Simulation summary

Within r2SCAN, huntite-type terbium aluminium borate is found to have a bulk modulus B0 of 206 GPa.
Within r2SCAN+rVV10, brushite CaHPO4·2H2O is found to have a bulk modulus B0 of 56 GPa. Experiment gives it a bulk modulus of 55 GPa (powder, isotropic compact, extrapolated from high pressure to full density, ultrasonic wave propagation).
Within r2SCAN+rVV10, Rb2KRhCl6 (P-3m1, #164) is found to have a bulk modulus B0 of 12 GPa.
YNb2Ru2 (I4/mmm, #139) was studied in r2SCAN, where its bulk modulus B0 equals 158 GPa.
Within r2SCAN, ordered Hf0.5Ti1.5Pd (P4mm, #99) is found to have a bulk modulus B0 of 149 GPa.
Within r2SCAN, Ca3ZnO4 (Pmn21) is found to have a bulk modulus B0 of 95 GPa.
Within r2SCAN, Ag2CuZnF6 (P21/c, #14) is found to have a bulk modulus B0 of 80 GPa.
Within r2SCAN, Nb5W3 (P4/mmm, #123) is found to have a bulk modulus B0 of 220 GPa.
Within r2SCAN, Sc2MnInC (P4/mmm, #123) is found to have a bulk modulus B0 of 104 GPa.
ordered YPd2Ge0.5Si1.5 (P-4m2, #115) was studied in r2SCAN, where its bulk modulus B0 equals 137 GPa.
Rb2NiCl6 (Fm-3m, #225) was studied in r2SCAN+U+rVV10, where its bulk modulus B0 equals 20 GPa.
Within r2SCAN, TaNbAuC (R3m, #160) is found to have a bulk modulus B0 of 214 GPa.
WAl4 (Cm, #8) was studied in r2SCAN, where its bulk modulus B0 equals 126 GPa.
YPt2Al2 (I4/mmm, #139) was studied in r2SCAN, where its bulk modulus B0 equals 136 GPa.
C5H6N10O (P-1) was studied in r2SCAN+rVV10, where its bulk modulus B0 equals 21 GPa.
Within r2SCAN+rVV10, ZnIn2Te3Se (P1, #1) is found to have a bulk modulus B0 of 33 GPa.
Within r2SCAN, ScZr2Ru4Ga (R-3m, #166) is found to have a bulk modulus B0 of 187 GPa.
Zn4In2O7 (P63/mmc) was studied in r2SCAN, where its bulk modulus B0 equals 151 GPa.
Within r2SCAN, SnGe (P63mc) is found to have a bulk modulus B0 of 55 GPa.
Within r2SCAN, βII-lithium zinc orthosilicate is found to have a bulk modulus B0 of 103 GPa.
Within r2SCAN, RbGa7 (R-3m, #166) is found to have a bulk modulus B0 of 46 GPa.
LaMgCu2Si2 (P-3m1, #164) was studied in r2SCAN, where its bulk modulus B0 equals 95 GPa.
Within r2SCAN+rVV10, ZnGa2Te2S2 (P1) is found to have a bulk modulus B0 of 44 GPa.
Within r2SCAN+U, Na2Ni3(PO4)2(OH)2 (C2/m, #12) is found to have a bulk modulus B0 of 96 GPa.